Simulation summary

| compound | symmetry | case | method | remark | result |
|---|---|---|---|---|---|
| reaction RuCp2* + O* → Ru(cyclo[CCHCHCHCH])(Cp)* + OH* on Ru(0001) | - | - | harmonic transition-state theory on optB88-vdW//rev-vdW-DF2 | the same calculation in rev-vdW-DF2 missed its lab check on barriers; an adsorbate's ring lies on the surface, and has nearly left its metal | log10 of the reverse rate constant in s⁻¹ at 300 °C, per site at unit coverages -8.9 |
| surface reaction CH₂CHCH₂* → CH₂CCH₂* + H* on nickel-terminated δ-Ni₂Si(100) (axes b < a < c) precovered with 1.9 chlorine atoms/nm² | - | 1.05 nm² surface supercell | optB88-vdW//rev-vdW-DF2 | the same calculation in rev-vdW-DF2 missed its lab check on clean surfaces' barriers | transition-state energy relative to the adsorbed reactant 1.36 eV; transition-state destabilization relative to the clean surface, both energies referenced to the gas (positive = less stable) 0.07 eV |
| Ta | Im-3m | interstitial Pd | optB86b-vdW on r2SCAN geometries | not checked against measurements | heat of solution of Pd from bulk palladium 3.53 eV |
| Sn diffusion along the Rh(111)/O-terminated α-quartz SiO₂(0001) coincidence interface | - | domain-matched at 13:4 surface unit cells, 13.9° twist, SiO₂ carrying strains of -1.5% and -1.5% | r2SCAN | this method missed its lab check; an idealized interface | activation energy for migration of the Sn–vacancy pair on Rh sites along [1̄01] 2.27 eV; activation energy for migration of the Sn–vacancy pair on Rh sites along [12̄1] 2.27 eV |
| rhombohedral lanthanum aluminate | - | (V_{Al} + Si_{Al}) complex, charge -2, atom: O with 1 Si at 1.71 Å and 4 La at 2.46 to 2.72 Å, 1.7 Å from the defect | r2SCAN | - | ground-state Bader charge of O -1.48 e; change in O Bader charge relative to the perfect crystal 0.07 e |
| Be-doped GaSb (F-43m, 2.7×10²⁰ cm⁻³, 1.56% of Ga sites substituted) | - | ordered doping with neutral centers, lattice parameters constrained to undoped r2SCAN+rVV10 values, excluding spin-orbit coupling | TASK on r2SCAN geometries | not checked against measurements | VBM shift upon doping, with host-core alignment 0.024 eV; spectral weight retained by the valence band edge 99 %; atom-projected weight of Be at the valence band edge E_V 0.2 %; shift of the conduction band minimum on doping, referenced to the host atomic cores 0.027 eV; Bloch character retained by the conduction band edge 98 %; beryllium character of the conduction band edge 0.2 % |
| 4H-silicon carbide | - | (V_{Si} + C_{Si}) complex, hk configuration on the Si sublattice, M = 2 μB (q = 0) and 3 μB (q = -1), metastable geometry in the 0 charge state | r2SCAN | may be a broken-symmetry spin state; the spin is unsure | offset ΔQ of the potential energy curve minima for charge states 0 and -1 0.59 amu^½ Å; maximum displacement of any atom between the q = 0 and q = -1 geometries 0.06 Å |
| second transition state in the aqueous cleavage of the Si-N bond of SiCl(OH)2-NHSiH3 (a cluster model of nitride with leftover Cl) by two HF | - | 3 further explicit waters, etchant at 1 mol/L, its parts already together, associative path; at this point: H transfer | ωB97M-V/SMD//B3LYP-D4 | - | Si-N Wiberg bond order (bond to the leaving group) 0.63; intrinsic atomic orbital (IAO) charge on the Si center 1.81 e; IAO partial charge of the leaving nitrogen atom -1.07 e |
| substitutional Ti on the Ni site of the Σ9(221)[11̄0] symmetric tilt grain boundary in CsCl-type NiAl | - | boundary loaded with 4.06 solute atoms per nm² | r2SCAN + Landauer transport | this method missed its lab check on pure metals' clean boundaries; a lower structure may exist; may not be converged | increase in resistance-area product over the clean boundary 0.090 fΩ m²; ASR (area-specific resistance) 1.21 fΩ m²; mean electron reflectance 56.2 %; Landauer conductance per unit area 0.4651 ×10¹⁵ S/m² |
| rutile germanium dioxide | - | interstitial vanadium diffusion, path: the lowest for long-range travel along one line, charge +3 | PBEsol | not checked against measurements | migration energy barrier 0.79 eV; migration volume (positive if pressure raises the barrier) 1.3 Å3 |
| alpha-alumina | - | (Ca_{Al} + C_{O}) complex, charge 0, spin 1/2, about C1 symmetry, nucleus: O with 4 Al at 1.85 to 1.96 Å, 2.58 Å from the atom with the most spin | HSE06 | this charge is never the stable one | p-orbital spin population in the atom's PAW sphere 0.033 electrons |
| clean Cu(111) | - | I atom (bonded to 3 Cu of the surface; one of 3 alike) of reacted GaI3 (split into GaI (on Cu) and 2 × I (on Cu)), surface concentration Γ = 1.14 nm⁻² | r2SCAN ΔSCF on r2SCAN+rVV10 geometries | not checked against measurements; other products may be lower | I 3d5/2 binding energy shift relative to I bonded to Ga in gas-phase GaI₃ (work function of the adsorbate-free surface added) -2.27 eV; I 3d5/2 BE shift, initial-state part (adsorbate-free surface WF added, reference: I bonded to Ga in gas-phase GaI₃) 0.32 eV; electronic relaxation part of the work-function-corrected iodine 3d5/2 XPS shift vs. I attached to Ga in GaI₃ vapour (Φ of the adsorbate-free surface added) -2.59 eV |